Computed values

Q: What does rev-vdW-DF2 give for Mo(OH)Cl* decomposition to Mo(OH)* + Cl* over Mo/N-terminated β-Mo2N(001)?
A: The Mo-Cl distance in the transition state (breaking bond) is 3.10 Å, the magnitude of the transition state's imaginary frequency (rigid slab) is 70 cm-1, the net Bader charge on the adsorbate in the transition state is -0.49 e and the zero-point correction to the forward barrier is -0.06 eV.

Q: What does rev-vdW-DF2 give for MoCl5* dissociation to MoCl4* + Cl* on O/Mo(110) with 10.7 O atoms/nm² (A = 1.12 nm²) (remark: the layer has a lower arrangement that the search missed; the layer rearranges into a higher form than its reference, and a lower one may exist; further bonds break past the saddle)?
A: The Mo-Cl distance in the transition state (breaking bond) is 3.18 Å, the magnitude of the transition state's imaginary frequency (rigid slab) is 96 cm-1, the net Bader charge on the adsorbate in the transition state is -0.59 e and the zero-point correction to the forward barrier is -0.01 eV.

Task: estimate the rev-vdW-DF2 result for H* + MoO2Cl2* → HCl* + MoO2Cl* on Si-terminated Mo3Si(110).
Answer: Mo-Cl distance in the transition state (breaking bond) 3.50 Å, Cl-H distance in the transition state (forming bond) 1.50 Å, magnitude of the transition state's imaginary frequency (rigid slab) 309 cm-1, net Bader charge on the adsorbate in the transition state -1.97 e and zero-point correction to the forward barrier -0.11 eV

Task: estimate the rev-vdW-DF2 result for MoCl5(ads) → MoCl4(ads) + Cl(ads) on hexagonal MoSi2(10-11) (Si termination) (remark: the surface itself rearranges; it probably has a faster way to split).
Answer: Mo-Cl distance in the transition state (breaking bond) 3.23 Å, magnitude of the transition state's imaginary frequency (rigid slab) 98 cm-1, net Bader charge on the adsorbate in the transition state -1.79 e and zero-point correction to the forward barrier -0.02 eV